| crystal | space group | case | method | remark | result |
|---|---|---|---|---|---|
| non-crystalline SiO$_2$ with F, in reconstructed form | - | one impact of a neutral 25 eV H atom, projectile launched perpendicular to the surface, aimed to miss fluorine 1.4 Å deep by 0.56 Å and silicon 2.3 Å deep by 0.92 Å, 0 K substrate, depths taken from the highest host atom, negative above it | r2SCAN molecular dynamics | one trajectory, not a mean; a learned potential made the glass | distance between the projectile and the closest atom at time 68.4 fs 3.11 Å |
| transition state of the gas-phase ligand metathesis of RhHCl$_2$ with SiH$_4$ yielding RhH$_2$Cl and SiH$_3$Cl | - | triplet PES | ωB97X-D3(BJ) | - | magnitude of ν$_{imag}$ 338 cm⁻¹; bond length d_Rh–Si of the additional bond between the two reacting species 2.41 Å; Mayer bond order for the additional inter-reactant Rh-Si bond 0.53; bond length d_Rh–H of the additional bond between the two reacting species 1.94 Å; Mayer bond order for the additional inter-reactant Rh-H bond 0.25; sum of Hirshfeld atomic charges Σq over the fragment from reactant 1 -0.05 e |
| diamond (carbon) | - | Zn substitutional (Zn$_\text{C}$), net magnetization 2 μB (q = 0), 1 μB (q = -1) | DD-r2SCAN | the spin is unsure; such values missed their lab check | E$_{rel}$ (q = 0, from the q = -1 geometry) 0.17 eV; S (q = 0, from the q = -1 geometry) 2.6; effective vibrational quantum ħΩ at charge 0 along the generalized coordinate Q between charge states 0 and -1 66 meV; E$_{rel}$ (q = -1, from the q = 0 geometry) 0.17 eV; S (q = -1, from the q = 0 geometry) 2.5; effective vibrational quantum ħΩ at charge -1 along the generalized coordinate Q between charge states 0 and -1 69 meV |
| Sr adatom on a free-standing 1T-HfSe$_2$ monolayer containing a single top-layer Se vacancy | - | at its adsorption site for approach from above | r2SCAN+rVV10 | this method missed its lab check | height relative to the layer mid-plane (negative below) 2.79 Å |
| F-terminated m-ZrO$_2$($\bar{1}$11) (18.0 F nm⁻²) | - | reaction Zr* + 4 F* + 4 CH3COOH(g) → Zr vacancy + Zr(CH3COO)4(g) + 4 HF(g) at a top Zr atom (originally bonded to 6 F; already out on the surface, 6.4 Å from its lattice site), reconstructed surface, 1.33 nm² cell | r2SCAN+rVV10 | this method missed its lab check on which materials etch; the surface has many rebuilt forms, and lower ones may exist; the surface is metastable, as it has a lower form | overall reaction energy per atom removed 2.90 eV |
| clean Σ9 (221)[1$\bar{1}$0] symmetric tilt boundary of fcc Ag | - | loaded normal to the GB at 0 K, lateral dimensions fixed, 80-site bicrystal, minimum width 5.8 Å, GB spacing 14 Å, 450 eV cutoff, strain relative to the clean bicrystal length, tension positive | RPBE | - | σ$_n$ at ε = 12% 4.9 GPa; σ$_n$ at ε = 15% 5.1 GPa |
| AlN (aluminium nitride) | - | Au dopant on an Al site (Au$_\text{Al}$), charge -1, spin 1/2, about C3v symmetry, nucleus: N with 4 Al at 1.88 to 1.91 Å, 4.78 Å from the atom with the most spin, mean of 3 alike | PBEsol on HSE06 geometries | - | isotropic hyperfine parameter A$_{iso}$ of ¹⁴N 2.22 MHz; ¹⁴N anisotropic hyperfine constant b (A∥ = a + 2b) 0.93 MHz; ¹⁴N nuclear quadrupole coupling constant -0.10 MHz; integrated spin magnetization in the atom's Voronoi volume 0.017 electrons |
| Cl-containing Σ = 17 (530)[001] symmetrical tilt boundary in BCC W | - | GB solute coverage = 1.14 atoms nm⁻² | r2SCAN meta-GGA | this method missed its lab check | ΔE$_{seg}$ of the lowest-energy segregation site vs. the most stable bulk W site (negative = favourable) -2.80 eV |
| amorphous indium-zinc oxide (1:2 In:Zn) | - | Zn atom (bonded to 5 O; 3.51 Å from the defect) at an O vacancy holding one H (charge -1; as H on metal; the missing O was bonded to 2 In and 2 Zn; nearest metals Zn at 1.9 Å, In at 1.9 Å, Zn at 2.4 Å, In at 2.6 Å and Zn at 3.0 Å) | LAK on r2SCAN geometries | such values missed their lab check; a learned potential made the glass; it may ionize in a larger cell; metals trap two of the electrons, and in HSE06 such forms are almost never as stable as charge +1 | QCC C_Q for Zn-67 -16.0 MHz |
| amorphous indium-zinc oxide (2:1 In:Zn) | - | O atom (bonded to 2 In and 2 Zn; 3.69 Å from the defect) at an O vacancy holding one H (charge +1; as H on metal; the missing O was bonded to 3 In and 1 Zn; nearest metals In at 2.1 Å, Zn at 2.4 Å, In at 2.6 Å, In at 2.7 Å and In at 3.0 Å) | LAK on r2SCAN geometries | such values missed their lab check; a learned potential made the glass; includes a lasting rearrangement of the glass; the sign means little, as η is near 1 | C_Q (e²qQ/h) of ¹⁷O 2.87 MHz |
| single Y adatom on the Mo(110) surface | - | - | RPBE | the same calculation in r2SCAN+rVV10 missed its lab check on barriers | E$_a$ for hopping along the fast-diffusion direction 0.187 eV |
| Ga$_3$AlP$_4$ | P$\bar{4}$3m | Sn dopant on a P site (Sn$_\text{P}$), ordered alloy | HSE06 hybrid DFT | not checked against measurements | spectral width of the emission at T = 300 K (e⁻ capture, initial q = 0) 0.33 eV |
| Zr (zirconium) | P6$_3$/mmc | dissolved Mg | PBEsol on r2SCAN geometries | the same calculation in r2SCAN missed its lab check on differences between solutes | activation energy for vacancy-mediated diffusion at equilibrium, referenced to the most stable site 2.82 eV |
| gas-phase dissociation ZrF2(NMe2)2⁺ → ZrF2(NMe2) + NMe2⁺ (rearranged) | - | - | ωB97M-V//ωB97X-D3(BJ) | not checked against measurements | 0 K dissociation energy 1.84 eV |
| monoclinic hafnium dioxide | P2$_1$/c | complex formed by a Mg dopant on a Hf site and an Y dopant on a Hf site (Mg$_\text{Hf}$–Y$_\text{Hf}$), charge 0, spin 1/2, about C1 symmetry, nucleus: Y with 7 O at 2.16 to 2.39 Å, part of the defect, 3.23 Å from the atom with the most spin | PBEsol on HSE06 geometries | the isotropic part lacks core polarization | isotropic HFCC of ⁸⁹Y -0.25 MHz; anisotropic ⁸⁹Y hyperfine parameter b (A∥ = a + 2b) -0.72 MHz |
| Ga replacing Hf near the interface of an amorphous HfO$_2$ layer on amorphous InGa$_3$Zn$_2$O$_8$ | - | distance to interface 1 = 6.1 Å, in a-HfO$_2$, O coordination number 7 | HISS | one site in one model; includes a wider rearrangement of the stack; involves a charge at which the stack's own anions bond to each other; the same calculation in HSE06 missed its lab check | effective correlation energy U_eff at charge state +1 0.69 eV; effective correlation energy U_eff at charge state 0 -0.51 eV |
| V_N–H pair near the HfO$_2$/GaN(0001) heterointerface | - | distance from interface 1 1.5 Å, within GaN, (0001) Ga-face in contact with HfO$_2$ | HSE06 hybrid DFT | one site in one model | integrated spin density in charge state +1 1 Bohr magnetons; length of the shortest bond formed by the H atom, with Ga, charge state +1 1.640 Å; IAO charge of the H atom, charge state +1 -0.16 e; largest atomic Hirshfeld spin population, on Ga, charge state +1 0.42 Bohr magnetons |
| β-Si$_3$N$_4$(0001) surface with 6.0 NH$_2$/nm² and 6.0 NH/nm² | - | reaction N-H* + ScCp3 → N-Sc(C5H5)2* + CpH (first ligand exchange), 1.50 nm² surface cell | rev-vdW-DF2//r2SCAN+rVV10 | r2SCAN+rVV10 missed its lab check on barriers | activation energy from the adsorbed state 1.44 eV; energy of the transition state with respect to the infinitely separated reactants 0.61 eV; reverse barrier height measured from the adsorbed product state 0.82 eV; maximum rise in energy from any state to a later one on the full reaction and desorption profile 1.44 eV |
| ZB GaN:Ca (Ca on 18.8% of cation sites, compensating V_N on 6.25% of N sites) | - | unstressed, disorder represented by a single Ga$_{39}$Ca$_9$N$_{45}$ quasirandom cell | HSE06 on r2SCAN+rVV10 geometries | this method missed its lab check | calculated electronic band gap (counting any defect levels) 1.73 eV |
| Si/Ti-terminated C54-TiSi$_2$(131) (axes a < b < c) with adsorbed cyclo[CH$_2$CH$_2$CH$_2$CH$_2$CH$_2$CH$_2$] | - | - | detailed balance with unit sticking on r2SCAN+rVV10//rev-vdW-DF2 | the same calculation in rev-vdW-DF2 missed its lab check on binding energies | log10 of the desorption rate constant in s⁻¹ at 200 °C 7.1; log10 of the desorption rate constant in s⁻¹ at 300 °C 8.6; log10 of the desorption rate constant in s⁻¹ at 400 °C 9.6 |
| 2×1-reconstructed Ge(001), otherwise H-terminated | - | reaction Al(CH3)3(g) → Al(CH3)2* + CH3* (dissociative adsorption) at the two atoms of one dimer (bare Ge and bare Ge), surface cell area 2.56 nm² | HSE06-D3(BJ)//r2SCAN+rVV10 with a ωB97M-V cluster correction | not checked against measurements | adsorption energy before reaction (negative if bound) -0.84 eV; overall reaction energy, from the separated reactants to the product -2.00 eV |
| decomposition of adsorbed hexafluoroacetylacetonate to adsorbed CF$_3$C(O)CC(CF$_3$)O and adsorbed H on Ir(100) | - | hfac: hexafluoroacetylacetonate | rev-vdW-DF2 | this method missed its lab check | forward activation barrier from the adsorbed reactant 0.81 eV |
| clean Si(001)-2×1 | - | reaction AsH2C(CH3)3(g) → AsHC(CH3)3* + H* (dissociative adsorption) at neighbouring atoms of two dimers in one row (bare Si and bare Si), 2.36 nm² cell | transition-state theory on r2SCAN+rVV10 | this method missed its lab check on barriers; the path was followed in a higher electronic state | log10 k$_{ads}$→TS (k in s⁻¹) at 400 °C 10.3; log10 k$_{ads}$→TS (k in s⁻¹) at 600 °C 10.9; log10 k$_{ads}$→TS (k in s⁻¹) at 800 °C 11.3 |
| amorphous indium-gallium oxide (2:1 In:Ga) | - | O atom (bonded to 3 In and 1 Ga; 3.03 Å from the defect) at an O vacancy holding two H (charge +2; as one H on metal and a hydroxyl; the missing O was bonded to 2 In and 2 Ga; nearest metals Ga at 1.8 Å, Ga at 1.9 Å, In at 2.7 Å, In at 3.2 Å and Ga at 3.5 Å) | r2SCAN meta-GGA | such values missed their lab check; a learned potential made the glass; includes a lasting rearrangement of the glass | C_Q (e²qQ/h) of ¹⁷O 1.38 MHz; EFG asymmetry parameter η 0.32 |
| amorphous form of Ga$_2$O$_3$ | - | O atom (bonded to 3 Ga; 3.39 Å from the defect) at an O vacancy (charge 0; the missing O was bonded to 3 Ga; nearest metals Ga at 1.6 Å, Ga at 1.6 Å, Ga at 2.7 Å, Ga at 3.1 Å and Ga at 3.6 Å) | LAK on r2SCAN geometries | such values missed their lab check; a learned potential made the glass | C_Q (e²qQ/h) of ¹⁷O 5.83 MHz |
| a-In–Ga–Zn–O with cation ratio In:Ga:Zn = 5:1:3 | - | O atom (bonded to 2 In and 2 Zn; 2.72 Å from the defect) at an O vacancy holding two H (charge 0; as two H on metals; the missing O was bonded to 2 In, 1 Ga and 1 Zn; nearest metals Zn at 2.1 Å, Ga at 2.1 Å, In at 2.2 Å, In at 2.3 Å and In at 3.4 Å) | r2SCAN meta-GGA | not checked against measurements; a learned potential made the glass; with the core hole its sign may differ | O 1s BE shift (initial state only) vs. mean O BE of the defect-free film -0.27 eV; initial-state O 1s core-level binding energy shift relative to the same atom in the defect-free structure 0.16 eV |
| gaseous Mn(SiH3)(CO)5 | - | name: pentacarbonyl(silyl)manganese | ωB97M-V without VV10//ωB97X-D3(BJ) | - | dipole moment μ 1.33 D |
| gaseous NiCl2(NCMe) | - | name: (acetonitrile)dichloronickel | r2SCAN-D4//ωB97X-D3(BJ) | not checked against measurements; this method's vertical and adiabatic electronic energies are in an impossible order, so at least one is poor | first vertical ionization energy 9.11 eV; adiabatic IP 9.31 eV |
| reaction [Mn(C$_2$H$_8$N$_2$)(H$_2$O)$_4$]²⁺ ⇌ [Mn(C$_2$H$_8$N$_2$)(OH)(H$_2$O)$_3$]⁺ + H⁺ in aqueous solution | - | ligand, in any protonation state: ethylenediamine | r2SCAN-D4/SMD//B3LYP-D4 with 12 explicit outer waters | the same calculation in ωB97M-V/SMD missed its lab check; the method's mean absolute error on like measurements is 2.6 log units; a structure keeps a stray imaginary mode | −log₁₀ K$_a$ (T = 25 °C) 5.9 |
| bare anatase TiO2(101) | - | ordered monolayer of the phosphonic acid C12H24F3O3P (R-PO(OH)2 → RPO3H* + H*, R = 12,12,12-trifluorododecyl, H* on a surface anion), 3.45 molecules per nm², 2 per cell | rev-vdW-DF2 | not checked against measurements | monolayer formation energy per molecule from the uncoated substrate and the vapor (negative values favorable) -3.07 eV; grafting energy per unit area from the vapour onto the ungrafted surface (negative = favourable) -10.6 eV/nm² |
| rutile germanium oxide | - | Cd dopant on a Ge site (Cd$_\text{Ge}$), charge -1, spin 1/2, about D2h symmetry, nucleus: O with 3 Ge at 1.87 to 1.90 Å, 4.46 Å from the atom with the most spin, mean of 8 alike | HSE06 hybrid DFT | - | ¹⁷O isotropic hyperfine coupling constant -1.57 MHz; A$_{dip}$(¹⁷O) (A∥ = A$_{iso}$ + 2A_dip) -2.23 MHz; ¹⁷O quadrupolar coupling constant C$_Q$ 7.98 MHz; EFG asymmetry parameter η 0.14; integrated spin magnetization in the atom's Voronoi volume 0.011 electrons; net p-electron spin within the atom's projector augmented-wave sphere 0.010 electrons |
| the aqueous cleavage of the Ge-O bond of Ge(OH)-OGeOH (a cluster model of GeO) by water | - | 3 further explicit waters, in pure water, associative path | LC-ωPBE-D3(BJ)/SMD//B3LYP-D4 | this method missed its lab check; no saddle was found, so a constrained structure stands in for it | G(TS1) − G(separated reactants) for Ge–O formation at 25 °C 22.2 kJ mol⁻¹ |